Simulation summary

Calculations on a magnesium dopant on a zinc site adjacent to a zinc vacancy in monoclinic InGaZnO₄ [P2/m] (Ga and Zn ordered in rows, charge -1, spin 1/2, about C1 symmetry, nucleus: O with 3 In at 2.09 to 2.10 Å, 3.08 Å from the atom with the most spin) with hybrid DFT (HSE06) (remark: this charge is never the stable one) yield a ¹⁷O hyperfine coupling (A_xx + A_yy + A_zz)/3 of -8.40 MHz, a uniaxial hyperfine constant b of the oxygen-17 nucleus (A∥ = a + 2b) of -5.75 MHz, a ¹⁷O quadrupole coupling constant of 3.55 MHz, a η_Q of 0.16, a Voronoi atomic spin population ρ of 0.032 electrons and a l = 0 projected spin population in the atom's PAW sphere of 0.001 electrons.
Calculations on gaseous Co(SiH3)(CO)2 (name: dicarbonyl(silyl)cobalt) with ωB97M-V//ωB97X-D3(BJ) yield a Co(3d) character of the attached electron's orbital at the anion's equilibrium geometry of 34 %, a C(2p) character of the attached electron's orbital at the anion's equilibrium geometry of 29 %, an O(2p) character of the attached electron's orbital at the anion's equilibrium geometry of 15 %, a Si(3p) character of the attached electron's orbital at the anion's equilibrium geometry of 9 %, a residual weight of the relaxed anion's extra-electron orbital after projecting out the occupied free-atom shells of 5 % and a root-mean-square (RMS) radius of the orbital occupied by the extra electron in the geometry-optimized anion of 1.9 Å.
Calculations on the etch step (*O)2SiF2 + HCl(g) + H2O(g) → (*O)SiClF2 + *OH + H2O(g) (HCl breaking the Si-O back bond, with H2O as the proton's relay; once the site has reacted with 1 HF) on α-cristobalite SiO₂(101) with 4.9 ≡Si-OH per nm² (one OH per surface Si bearing it) (1.63 nm² surface cell) with rev-vdW-DF2//r2SCAN+rVV10 (remark: not checked against measurements; a better way to the gas may need less) yield a desorption energy of the product molecule of 0.60 eV.
With ωB97M-V//ωB97X-D3(BJ), we obtain for the gas-phase dissociative electron attachment e⁻ + tBuF → CH3CFCH3 + CH3⁻ (parent molecule: tert-butyl fluoride) (remark: not checked against measurements) a thermochemical onset at 0 K of 3.78 eV.
Calculations on As on Ca's site in CaF2 [Fm-3m] with G0W0@r2SCAN + r2SCAN relaxation energies (remark: a charge may not be stable; the host's gap may be too narrow; not converged with the cell's size; not checked against measurements) yield an ε(−2/−1) − E_v of 8.88 eV.
With HSE06 on r2SCAN+rVV10 geometries, we obtain for a freestanding (110)-oriented rutile TiO₂ (P42/mnm) film 4 cation layers thick (2×1 slab, coverage of 1 NH₃ per 38 Å² on each face) (remark: not checked against measurements) a surface energy (mean of both faces, relative to the crystal and free NH3 at 0 K) of 0.10 J m⁻² and a mean NH₃ uptake energy per molecule, relative to the adsorbate-free film (negative if downhill) of -0.898 eV.
With r2SCAN+rVV10, we obtain for Zn-doped anatase TiO₂ with 2 Zn substituting for Ti and 2 oxygen vacancies per 8 formula units (lowest-energy config. found, stress σ = 0, s.g. P21, ideal anatase axes a ≤ b) (remark: not checked against measurements; the anatase cell is probably only metastable; the anatase cell is partly reconstructed; an anion lies between two sites, so this means little; includes local shifts around the defects) an average polar displacement of Ti along a of 0.000 Å, an average Ti polar off-centering along b of 0.000 Å, an avg. Ti polar shift ∥ c of 0.015 Å and an ionic polarisation (point-charge model, formal valences) of 9.4 μC/cm2.
Calculations on orthorhombic Ca₇Tl₃N₂ [Cmmm] (crystal structure from r2SCAN, cell edges c, a, b in order of increasing length) with DFT-PBEsol yield a Sharvin conductance per unit area through the (111) plane of 0.397 ×10¹⁵ S/m².
With r2SCAN + T-matrix and Boltzmann transport, we obtain for a boron dopant on a phosphorus site in zinc-blende AlP [F-43m] (defects of charge -2 at 1 × 10²⁰ cm⁻³, no scattering by free electrons or holes) (remark: this method missed its lab check on dopants that give free carriers; the defect's scattering is probably a little low) an avg. phonon-defect relaxation rate 1/τ_def (f = 1 THz) of 0.028 ns⁻¹, an avg. phonon-defect relaxation rate 1/τ_def (f = 1.5 THz) of 0.16 ns⁻¹, an avg. phonon-defect relaxation rate 1/τ_def (f = 2 THz) of 0.51 ns⁻¹, an avg. phonon-defect relaxation rate 1/τ_def (f = 3 THz) of 2.4 ns⁻¹, an avg. phonon-defect relaxation rate 1/τ_def (f = 4 THz) of 14 ns⁻¹ and an avg. phonon-defect relaxation rate 1/τ_def (f = 6 THz) of 47 ns⁻¹.
Calculations on the gas-phase dissociative ionization e⁻ + InMe2Br → InMeBr + CH3⁺ + 2 e⁻ with B2GP-PLYP-D3(BJ)//ωB97X-D3(BJ) (remark: not checked against measurements) yield a thermochemical onset at 0 K of 12.34 eV.
Calculations on the reaction SiCH3* → CH3* + Si* on Si-terminated NiSi2(111) with RPBE//rev-vdW-DF2 yield an activation energy (E_a) relative to the adsorbed reactant state of 1.10 eV.
With r2SCAN+rVV10//rev-vdW-DF2, we obtain for SiH₂Cl₂* → SiH₂Cl* + Cl* on Cu(111) (remark: not checked against measurements) a ΔE_r (each adsorbed species calculated separately) of -0.57 eV.
Calculations on the gas-phase dissociative electron attachment e⁻ + S2 → S⁻ + S (parent molecule: disulfur) with B2GP-PLYP-D3(BJ)//ωB97X-D3(BJ) (remark: not checked against measurements) yield a thermochemical onset at 0 K of 2.35 eV.
Calculations on Al(CH₃)₃I* → Al(CH₃)₃* + I* on Mo(110) with rev-vdW-DF2 (remark: further bonds break past the saddle) yield a length of the breaking Al-I bond in the transition state of 3.33 Å, a TS imaginary mode frequency with a frozen slab (absolute value) of 110 cm^-1, a transition-state net Bader charge of the adsorbate of -0.59 e and a ΔE_ZPE‡ for the forward reaction of -0.03 eV.
With r2SCAN-D4//ωB97X-D3(BJ), we obtain for the gas-phase dissociation InEt2Cl → InEtCl + C2H5 (remark: not checked against measurements) a 0 K bond dissociation energy of 2.06 eV.
Calculations on the NH₂⁺ + Nb + 2e⁻ fragmentation channel of gas-phase Nb(NH₂) under electron ionization with B2GP-PLYP-D3(BJ)//ωB97X-D3(BJ) (remark: not checked against measurements) yield a thermochemical onset at 0 K of 14.99 eV.
Calculations on the reaction Hf(NMe2)4 → C8H23HfN4* + H* (by C-H scission; Hf(NMe2)4 = tetrakis(dimethylamido)hafnium) at a full inhibitor layer of aniline (bound by aniline → C6H6N* + H*; 4.5 per nm²) on bare C54-TiSi2(001) (1.57 nm² cell) with optB88-vdW//r2SCAN+rVV10 (remark: not checked against measurements; the inhibitors move aside, over an unknown barrier; the slab has a lower form) yield a ΔE_r for forming the adsorbed products from the non-interacting reactants of 1.00 eV.
With scalar-relativistic r2SCAN, we obtain for the nickel–molybdenum neutral-atom pair in isolation (lowest-energy electronic solution found) a gap from the lowest to the next electron configuration found with the atoms 0.3 Å apart of 0.28 eV, a gap from the lowest to the next electron configuration found with the atoms 0.35 Å apart of 0.54 eV, a gap from the lowest to the next electron configuration found with the atoms 0.4 Å apart of 0.12 eV, a gap from the lowest to the next electron configuration found with the atoms 0.45 Å apart of 0.60 eV, a gap from the lowest to the next electron configuration found with the atoms 0.5 Å apart of 0.72 eV and a gap from the lowest to the next electron configuration found with the atoms 0.6 Å apart of 0.33 eV.
With hybrid DFT (HSE06), we obtain for a phosphorus dopant on a carbon site adjacent to a hydrogen interstitial defect in 4H-SiC (4H polytype, charge +1, spin 1/2, on the hexagonal site of C, about Cs symmetry, nucleus: Si with 3 C at 1.85 Å and 1 P at 2.15 Å, 2.48 Å from the atom with the most spin, mean of 2 alike) (remark: this charge is never the stable one; the isotropic part lacks core polarization) a ²⁹Si A-tensor principal component of least magnitude of -23.0 MHz, a ²⁹Si principal hyperfine coupling constant (intermediate in magnitude) of -23.2 MHz and a largest-magnitude principal value of the ²⁹Si hyperfine tensor of -32.3 MHz.
Calculations on a Ga atom (neighbours O at 1.78, 1.84 and 1.85 Å; H at 1.61 Å; nearest metal Ga at 2.80 Å; 1.61 Å from the defect) at an O vacancy holding two H (charge 0; as two H on metals; the missing O was bonded to 3 Ga; nearest metals Ga at 1.6 Å, Ga at 2.0 Å, Ga at 2.1 Å, Ga at 3.5 Å and Ga at 3.5 Å) in amorphous Ga-Zn oxide (Ga:Zn = 5:1) with DFT (r2SCAN) (remark: such values missed their lab check; a learned potential made the glass) yield a ⁷¹Ga C_Q of -18.6 MHz and an asymmetry parameter η of the electric field gradient tensor of 0.34.
Calculations on polar orthorhombic (Pca21) ZrO2 with Si on 6.25% of the cation sites, with the dopants filling adjacent cation planes in turn, normal to the polar phase's b axis (stress-free, Zr30Si2O64 cell) with r2SCAN+rVV10 (remark: not checked against measurements) yield a unit-cell edge length a of 5.281 Å, a lattice constant b of 5.038 Å and a lattice constant c of 5.076 Å.
With HSE06-D3(BJ)//r2SCAN+rVV10, we obtain for the reaction BCl3(g) → BCl2* + Cl* (dissociative adsorption; the two halves go to neighbouring atoms of two dimers in one row) at whichever two nearby dimer atoms give the lowest path (bare Si and bare Si) on 2×1 reconstruction of the clean Si(001) surface (2.36 nm² surface cell) (remark: not checked against measurements; a state with two lone dangling bonds may have a lower, spin-polarized form) a ΔE_rxn from the separated reactants to the product of -2.28 eV.
Calculations on the reaction Al(EtCp)I2* → AlI2* + (EtCp)* on Al/Co-terminated CoAl(110) with harmonic transition-state theory on RPBE//rev-vdW-DF2 (remark: the program warned about an electronic state; the barrier may be far too high, as the path may not begin at the reactant's lowest pose) yield a base-10 logarithm of the reactive sticking coefficient at 300 °C of -3.1.
Calculations on a Si atom (in Cl2Si; bonded to 2 Cl, and to 3 Ru of the surface) of reacted SiHCl3 (split into Cl2Si (on Ru), H (on Ru) and Cl (on Ru)) on bare Ru(0001) slab (at a coverage of 0.99/nm²) with RPBE ΔSCF on r2SCAN+rVV10 geometries (remark: its lab check passed, but had no case like this; other products may be lower) yield an E_B(Si 2p3/2) (E_F = 0, calibrated to one experimental line) of 100.14 eV.